As-vacancy defect close to the HfO2-on-GaAs(001) interface (GaAs termination: Ga), d = 7.6 Å from interface 1 on the GaAs side, upper GaAs (001) face with cation termination contacting HfO2, 4×Ga coordination by HISS (remark: one site in one model; the same calculation in HSE06 missed its lab check) => +3/+1 CTL relative to the GaAs VBM 0.01 eV, +1/-1 CTL relative to the GaAs VBM 0.90 eV
As-vacancy defect close to the Al2O3-on-GaAs(001) interface (GaAs termination: Ga), d = 4.7 Å from interface 1 on the GaAs side, upper GaAs (001) face with cation termination contacting Al2O3, 4×Ga coordination by r²SCAN (remark: one site in one model; a metastable level in HSE06; the same calculation in HSE06 missed its lab check) => +1/0 CTL relative to the GaAs VBM 0.45 eV, 0/-1 CTL relative to the GaAs VBM 0.45 eV
P-vacancy defect near the interface of a pseudomorphically strained In0.5Ga0.5P epilayer on GaAs(001), 3.5 Å from interface 1 on the In0.5Ga0.5P side, at a site with 2 Ga and 2 In nearest neighbours by HSE06 (remark: one site in one model; one charge is only metastable; includes a wider rearrangement of the stack; not converged with the cell's size; this method missed its lab check) => -1/-3 CTL relative to the GaAs VBM 1.35 eV, E_c − E(-1/-3), GaAs -0.10 eV, -1/-3 CTL relative to the In0.5Ga0.5P VBM 1.70 eV, E_c − E(-1/-3), In0.5Ga0.5P 0.06 eV, -2/-3 CTL relative to the GaAs VBM 1.32 eV, E_c − E(-2/-3), GaAs -0.08 eV